- rhombohedral ordered Sc0.5Al0.5N (R3m), (11-20) plane strained biaxially by -3%: DD-PBE0 calculated energy band gap 4.1 eV
- rhombohedral ordered AlP0.4As0.4Sb0.2 (R3m): optB88-vdW (remark: without LO-TO splitting) ω_max(Γ) 440 cm-1
- tetragonal Cu3BS4 (I-42m): HSE06 volume per atom 16 Å³/atom
- ScInZn2Rh2O8 (C2/m): PBEsol formation energy from the elements -1.6 eV per atom
- trigonal BeZn7S5Se3 (P3m1): PET-OMat-S+D3(BJ) (machine-learned potential) volume per atom 20 Å³/atom
- cubic zirconium monosilicide (ZrSi) (F-43m): PBEsol (remark: without LO-TO splitting) ω_max(Γ) 307 cm-1
- tetragonal CdZnGeSe4 (I-4), -2.4% uniaxial strain parallel to [100]: r2SCAN length of lattice vector c 11.82 Å, crystallographic density D_x 5.249 g/cm^3, nearest-neighbor distance averaged over all atoms 2.433 Å, shortest center-to-vertex distance in the Se coordination polyhedron 2.379 Å, distance from selenium to the furthest atom in its first coordination sphere 2.642 Å, mean transverse strain ε_trans 1.026 %
- monoclinic NbPd2 (C2/m): mBEEF volume per atom 15 Å³/atom
- trigonal HfTaNb2C2 (P3m1): PET-OMAD-S (machine-learned potential) B_0 182 GPa
- Fe4Ag5 (I4/mmm): EAM (force field) lowest optical-branch frequency at the BZ center (negative for an imaginary mode) 88.68 cm-1
- cubic Pd2AgZn (Fm-3m): BEEF-vdW volume per atom 16 Å³/atom
- orthorhombic Ti2AgB2 (Cmmm): AM05 calculated energy band gap 0.0 eV
- orthorhombic TaMoCo2 (Pmmm): HSE06 DOS within ~0.2 eV of E_F 0.713 states/eV per atom
- tetragonal NbW2Mo5 (I4/mmm): PBEsol C33 486.4 GPa, C44 97.10 GPa, polycrystalline Poisson's ratio ν (Hill average) 0.318, polycrystalline longitudinal sound velocity 5.902 km s⁻¹, polycrystalline transverse sound velocity 3.052 km s⁻¹, elastic Debye temperature θ_D 406.7 K
- double perovskite strontium aluminum niobate, +0.8% uniaxial strain parallel to [110]: r2SCAN static dielectric constant ε_0 26; vs experiment: unstrained Sr2AlNbO6 (Fm-3m): static permittivity 19 (ceramic, at 8.3 GHz, sintered in oxygen)
- monoclinic Y3Sc2GaN6 (C2/m): PBEsol volume per atom 13 Å³/atom